Computed values

| compound | case | theory | remark | result |
|---|---|---|---|---|
| Mg at the coincidence interface of Ru(0001) with β-Si3N4(0001) | one solute atom per 1.58 nm², with Si3N4 strained 2.6% and 2.6% to fit a 25:3 surface-cell match at 30° rotation | RPBE | the same calculation in r2SCAN missed its lab check; an idealized interface, with no sites tried inside the Si3N4; the fracture surfaces are metastable; includes a transfer of charge that parted faces wouldn't have | Rice-Wang ΔW_sep per solute, solute retained on the cleaved Si3N4 surface (< 0 embrittling) -0.31 eV |
| Al segregant at the coincidence interface between Ir(111) and β-Si3N4(0001) | one solute atom per 1.60 nm², with Si3N4 strained 3.2% and 3.2% to fit a 25:3 surface-cell match at 30° rotation | DFT (PBEsol) | the same calculation in r2SCAN missed its lab check; an idealized interface, with no sites tried inside the Si3N4; the fracture surfaces are metastable; includes a transfer of charge that parted faces wouldn't have | Rice-Wang ΔW_sep per solute, solute retained on the cleaved Si3N4 surface (< 0 embrittling) 0.72 eV |
| boron substituted on an Si site at the coincidence interface of tetragonal WSi2(110) with Si-terminated 3C-polytype SiC(111) | one solute atom per 0.71 nm², with SiC strained -1.7% and -2.5% to fit a 4:9 surface-cell match at 0.2° rotation | r2SCAN meta-GGA | this method missed its lab check; an idealized interface, with no sites tried inside the SiC; includes a transfer of charge that parted faces wouldn't have | Rice-Wang ΔW_sep per solute, solute retained on the cleaved SiC surface (< 0 embrittling) -0.96 eV; change in Griffith work of interfacial separation due to the solute, per unit area, solute on the SiC free surface after cleavage -0.22 J/m² |
| Fe at the coincidence interface between Cu(111) and bcc Ta(110) | one solute per 0.78 nm² of interface, lattice-matched at 14:10 surface cells with a 10.2° twist, mismatch strain of 3.1% and -2.7% taken up by Ta | r2SCAN meta-GGA | this method missed its lab check; an idealized interface, with no sites tried inside the Ta; the conductor would break within itself first | Rice-Wang change in work of separation per solute atom, solute on the Cu fracture surface (negative if embrittling) 0.29 eV; work of separation with solute minus that without, per area (solute on the Cu side of the fracture) 0.06 J/m² |